| Compound | Case | Functional | Remark | Result |
|---|---|---|---|---|
| isolated neutral Mg–Ar atom pair | lowest electronic state found, interaction energy divided by the bare nuclear Coulomb repulsion | scalar-relativistic r²SCAN | not checked against measurements | interatomic screening function at 0.4 Å separation 0.136; interatomic screening function at 0.45 Å separation 0.114; interatomic screening function at 0.5 Å separation 0.0932; interatomic screening function at 0.6 Å separation 0.0641; interatomic screening function at 0.7 Å separation 0.0462; interatomic screening function at 0.8 Å separation 0.0349 |
| isolated neutral Kr–Pb atom pair | lowest electronic state found, interaction energy divided by the bare nuclear Coulomb repulsion | scalar-relativistic r²SCAN | not checked against measurements | interatomic screening function at 0.35 Å separation 0.0830; interatomic screening function at 0.4 Å separation 0.0656; interatomic screening function at 0.45 Å separation 0.0520; interatomic screening function at 0.5 Å separation 0.0412; interatomic screening function at 0.6 Å separation 0.0269; interatomic screening function at 0.7 Å separation 0.0185 |
| isolated neutral F–Sn atom pair | lowest electronic state found, interaction energy divided by the bare nuclear Coulomb repulsion | scalar-relativistic r²SCAN | not checked against measurements | interatomic screening function at 0.5 Å separation 0.0695; interatomic screening function at 0.6 Å separation 0.0467; interatomic screening function at 0.7 Å separation 0.0322; interatomic screening function at 0.8 Å separation 0.0227; interatomic screening function at 0.9 Å separation 0.0163; interatomic screening function at 1 Å separation 0.0113 |
| an isolated pair of neutral Si and Ir atoms | lowest electronic state found, the interaction energy over the bare nuclei's repulsion | scalar-relativistic r²SCAN | not checked against measurements | interatomic screening function at 0.25 Å separation 0.162; interatomic screening function at 0.3 Å separation 0.124; interatomic screening function at 0.35 Å separation 0.0970; interatomic screening function at 0.4 Å separation 0.0772; interatomic screening function at 0.45 Å separation 0.0617; interatomic screening function at 0.5 Å separation 0.0494 |
| isolated neutral In–La atom pair | lowest electronic state found, interaction energy divided by the bare nuclear Coulomb repulsion | scalar-relativistic r²SCAN | not checked against measurements | interatomic screening function at 0.35 Å separation 0.0862; interatomic screening function at 0.4 Å separation 0.0688; interatomic screening function at 0.45 Å separation 0.0554; interatomic screening function at 0.5 Å separation 0.0452; interatomic screening function at 0.6 Å separation 0.0300; interatomic screening function at 0.7 Å separation 0.0206 |
| isolated neutral C–Tl atom pair | lowest electronic state found, interaction energy divided by the bare nuclear Coulomb repulsion | scalar-relativistic r²SCAN | not checked against measurements | interatomic screening function at 0.5 Å separation 0.0566; interatomic screening function at 0.6 Å separation 0.0382; interatomic screening function at 0.7 Å separation 0.0258 |
| isolated neutral Be–Nb atom pair | lowest electronic state found, interaction energy divided by the bare nuclear Coulomb repulsion | scalar-relativistic r²SCAN | not checked against measurements | interatomic screening function at 0.8 Å separation 0.0288; interatomic screening function at 0.9 Å separation 0.0201; interatomic screening function at 1 Å separation 0.0139; interatomic screening function at 1.1 Å separation 0.00955; interatomic screening function at 1.2 Å separation 0.00669; interatomic screening function at 1.3 Å separation 0.00485 |
| isolated neutral Ca–Zn atom pair | lowest electronic state found, interaction energy divided by the bare nuclear Coulomb repulsion | scalar-relativistic r²SCAN | not checked against measurements | interatomic screening function at 3 Å separation 3.69e-07; interatomic screening function at 3.25 Å separation -3.93e-05 |